Computed values

[HSE06] monoclinic HfO2 (P21/c), Tc on Hf's site, charge 0, spin 3/2, about C1 symmetry, nucleus: O with 1 Tc at 2.13 Å and 3 Hf at 2.15 to 2.27 Å, 2.13 Å from the atom with the most spin: ¹⁷O Fermi contact term = -3.69 MHz, anisotropic part b of the ¹⁷O hyperfine interaction (A∥ = a_iso + 2b) = 1.75 MHz, e²qQ/h for ¹⁷O = -1.87 MHz, asymmetry parameter η = 0.33, net spin within the atom's Voronoi cell = 0.057 electrons, l = 0 projected spin population in the atom's PAW sphere = 0.001 electrons
[r²SCAN on HSE06 geometries] monoclinic zirconium oxide, Mg_Zr-Si_Zr, charge -1, spin 1/2, about C1 symmetry, nucleus: O with 1 Si at 1.60 Å, 1 Zr at 2.10 Å and 1 Mg at 2.18 Å, 2.7 Å from the atom with the most spin (remark: this charge is never the stable one; in a test radical the isotropic part was over 25% off the all-electron value): ¹⁷O Fermi contact term = -6.89 MHz, anisotropic part b of the ¹⁷O hyperfine interaction (A∥ = a_iso + 2b) = -6.24 MHz